When C11b WSi2 with Ti substituted on W sites at the (103)[010] symmetric tilt grain boundary (area per solute atom of 1.00 nm²) is calculated with RPBE (remark: not checked against measurements), the energy change on moving the solute from a substitutional site in bulk WSi2 to the most stable segregation site is -0.28 eV.